Calculated properties

| Crystal | Case | Theory | Remark | Result |
|---|---|---|---|---|
| GeH4 adsorbate on the (101) surface of α-cristobalite SiO2 bearing 2.4 Me3SiO– and 2.4 OH groups per nm² | non-dissociative adsorption, θ = 0.61 nm⁻² | rev-vdW-DF2//r²SCAN+rVV10 | not checked against measurements; one of several forms of this termination | adsorption energy (negative if bound) -0.24 eV |
| SiMe3Cl adsorbed on bare monoclinic ZrO2(-111) | non-dissociative adsorption, θ = 0.75 nm⁻² | RPA@PBEsol//r²SCAN+rVV10 | not checked against measurements; at best metastable, as a reacted form is lower in r2SCAN+rVV10 | adsorption energy (negative if bound) -0.65 eV |
| SiH2(NEt2)2 adsorbed on amorphous Al2O3 with 7.2 OH per nm² | coverage 0.45 per nm², intact | ωB97M-V//r²SCAN+rVV10 | not checked against measurements; one small patch, and a learned potential made the glass; the surface is metastable, as it has a lower form | adsorption energy (negative if bound) -1.48 eV |
| H2O2 on beta-Si3N4 (0001) having 6.0 NH2/nm² plus 6.0 NH/nm² | non-dissociative adsorption, θ = 0.67 nm⁻² | HSE06-D3//r²SCAN+rVV10 | not checked against measurements | adsorption energy (negative if bound) -0.63 eV |
| CH2F2 adsorbed on H-terminated Si(100)-(2×1) with one H per dimer atom | non-dissociative adsorption, θ = 0.85 nm⁻² | RPBE-D3//r²SCAN+rVV10 | not checked against measurements | adsorption energy (negative if bound) -0.12 eV |
| PF3 adsorbed on Ir(111) precovered with 5.0 P per nm² | 1.61 nm² cell | RPBE//rev-vdW-DF2 | the same calculation in rev-vdW-DF2 missed its lab check on clean surfaces; the surface itself rearranges; the layer rearranges into a higher form than its reference, and a lower one may exist | adsorption energy E_ads (negative = bound) -0.59 eV |
| C6H6/Mo(110) | - | r²SCAN+rVV10//rev-vdW-DF2 | the same calculation in rev-vdW-DF2 missed its lab check | adsorption energy E_ads (negative = bound) -2.80 eV; formation energy w.r.t. CH4(g) + H2(g) 4.47 eV |
| AlH3(NMe3) adsorbed on Ru(0001), with a quarter layer of O in hcp hollows (2×2) | non-dissociative adsorption, θ = 0.99 nm⁻² | r²SCAN+rVV10 | not checked against measurements; at best metastable, as a reacted form is lower in r2SCAN+rVV10 | adsorption energy (negative if bound) -2.25 eV |
| Al(C2H5)F2 adsorbed on Al-terminated Al3Ta(110) | - | optB88-vdW//rev-vdW-DF2 | the same calculation in rev-vdW-DF2 missed its lab check | adsorption energy E_ads (negative = bound) -2.19 eV; ΔE_f [Al(s), CH4(g), HF(g), H2(g) reference] -3.74 eV |
| AlMe2(OiPr) adsorbed on fluorinated monoclinic HfO2(001), with 7.6 bridging F per nm² | non-dissociative adsorption, θ = 0.95 nm⁻² | rev-vdW-DF2//r²SCAN+rVV10 | not checked against measurements; one of several forms of this termination; counts from the monomer, though the vapour can be largely dimers; the surface is metastable, as it has a lower form | adsorption energy (negative if bound) -2.52 eV |
| ZrCl4(ads) on freestanding ML-MoS2 | non-dissociative adsorption, θ = 0.72 nm⁻² | RPA@PBEsol//r²SCAN+rVV10 | not checked against measurements | adsorption energy (negative if bound) -0.41 eV |
| SiH3(NEt2) adsorbed on bare TiN(100) | non-dissociative adsorption, θ = 0.86 nm⁻² | vdW-DF2 | the same calculation in r2SCAN+rVV10 missed its lab check | adsorption energy (negative if bound) -0.90 eV |
| SiMe4 adsorbed on hydroxylated anatase TiO2(001), with 4.7 terminal OH per nm² | non-dissociative adsorption, θ = 0.78 nm⁻² | rev-vdW-DF2//r²SCAN+rVV10 | not checked against measurements; the real surface's reconstruction is left out | adsorption energy (negative if bound) -0.39 eV |
| WO2F2/W(110) | - | optB88-vdW//rev-vdW-DF2 | the same calculation in rev-vdW-DF2 missed its lab check | adsorption energy E_ads (negative = bound) -3.70 eV; ΔE_f [W(s), HF(g), H2O(g), H2(g) reference] -4.85 eV |
| H2 adsorbed on H-terminated Ge(100)-(2×1) with one H per dimer atom | non-dissociative adsorption, θ = 0.78 nm⁻² | ωB97M-V//r²SCAN+rVV10 | not checked against measurements | adsorption energy (negative if bound) -0.09 eV |
| ZnEt2 adsorbed on bare Ta(110) | coverage 0.81 per nm², intact | rev-vdW-DF2 | the same calculation in r2SCAN+rVV10 missed its lab check; at best metastable, as a reacted form is lower in r2SCAN+rVV10 | adsorption energy (negative if bound) -1.60 eV |